Computed values

Al₃Co₂Cu (C2/m)
functional: MACE-MPA-0 (machine-learned potential)
cell volume per atom: 12.0 Å^3/atom

Cd3Ga3Bi3SeS2 (Cm)
functional: PBEsol
minimum optical phonon frequency ω_min at the Γ point (imaginary modes negative): 34.30 cm^-1

OPdRb₂Se (Imm2), [010], [001] shear strain component = +3.6%
functional: PBEsol
minimum optical phonon frequency ω_min at the Γ point (imaginary modes negative): 49.51 cm^-1

InO₃Si (P3̄1m)
functional: HSE06
elastic-constant Debye temperature TD: 502.8 K

Rh₄RuTi₅ (P4/mmm)
functional: r²SCAN
cell volume per atom: 14.7 Å^3/atom

AlKSe₂ (I4̄2d)
functional: LDA
highest Gamma-point phonon wavenumber of the calculated cell: 383.7 cm^-1

Pd₂Sn₂Sr (C2/m)
functional: MACE-MPA-0 (machine-learned potential)
minimum optical phonon frequency ω_min at the Γ point (imaginary modes negative): 65.13 cm^-1

Sc2ZrMg (Pmmm)
functional: r²SCAN
average vF: 2.077 10⁵ m/s
direction-averaged Drude plasma frequency: 3.442 eV
ρ0λ averaged over transport directions: 11.10 10⁻¹⁶ Ω m²

Ge₂LaPtSi (I4mm)
functional: HSE06
density of states N(E) averaged over approximately EF ± 0.2 eV: 0.213 states/eV per atom

PdPtSn (C2/m)
functional: PET-OMat-S (machine-learned potential)
bulk elastic modulus: 133 GPa

AlBiCd₂O₆ (R3)
functional: MACE-MPA-0 (machine-learned potential)
enthalpy of formation: -1.57 eV atom⁻¹

SrCa2Cd (P4mm)
functional: r²SCAN
mass per unit volume: 3.038 g/cm³
mean nearest-neighbor separation: 3.508 Å
lattice constant a: 4.003 Å
lattice constant c: 9.560 Å
mean bond length between the Cd site and its 8 nearest neighbours: 3.402 Å